α-quartz SiO2 [P3221], Zr on Si's site next to interstitial F, in its lowest form at each charge; HSE06 (remark: the supercell may bias an open shell's anisotropy; not checked against measurements); dE_f/dε for biaxial strain in the (001) plane, tension positive, q = 0: -87 meV/%; minimum ∂E_form/∂ε over orientations, uniaxial tension along [100] with lateral relaxation, charge state 0: -72 meV/%; highest slope of formation energy vs. tensile strain among defect orientations, uniaxial stress along [100], charge 0: -13 meV/%
θ-Al2O3 [C2/m], F on O's site next to F on O's site, in its lowest form at each charge; HSE06 (remark: the supercell may bias an open shell's anisotropy; not checked against measurements); rate of change of the formation energy with equibiaxial tensile strain in (001), charge -1, Fermi level at the top of the valence band: -52 meV/%; dE^f/dε under [100] uniaxial tension, charge state -1, EF = EV: -31 meV/%